Calculated properties

the gas-phase reaction AlMe2(NiPr2) → AlHMe2 + iPrN=CMe2 | transition-state theory on r2SCAN-D4//PBE0-D3(BJ) (remark: not checked against measurements; the saddle lies below the separated products) | log10 of the high-pressure rate constant in s⁻¹ (200 °C) 0.8
gas-phase reaction Sc(OMe)3 → ScH(OMe)2 + HCHO | transition-state theory on r2SCAN-D4//PBE0-D3(BJ) (remark: not checked against measurements; the saddle lies below the separated products) | log10 of the high-pressure rate constant in s⁻¹ (200 °C) -12.4 | log10 of the high-pressure rate constant in s⁻¹ (300 °C) -7.0 | log10 of the high-pressure rate constant in s⁻¹ (400 °C) -3.2